Simulation summary

* Hf on In's site with added H near the interface of amorphous Al2O3 on amorphous In3GaZn2O8, 2.4 Å into the amorphous In3GaZn2O8 from interface 1: DFT-r2SCAN (remark: one site in one model; not checked against measurements) binding energy (positive if bound) relative to interstitial H 5.3 Å into the amorphous In₃GaZn₂O₈, Fermi level at the VBM of amorphous In₃GaZn₂O₈ -0.54 eV, binding energy (positive if bound) relative to interstitial H 5.3 Å into the amorphous In₃GaZn₂O₈, Fermi level at mid-gap of amorphous In₃GaZn₂O₈ -0.54 eV, H binding energy relative to interstitial H 5.3 Å into a-In₃GaZn₂O₈, positive if bound, EF at the CBM of a-In₃GaZn₂O₈ -0.54 eV